Calculated properties

orthorhombic ZnInON (#29) (at 600 K) was studied in r²SCAN, where its lattice thermal conductivity along the a axis within a single 100 nm grain equals 6.6 W/mK, its grain-interior phonon thermal conductivity parallel to b at 100 nm grain size equals 5.8 W/mK and its κL along c in a single 100 nm grain equals 7.7 W/mK.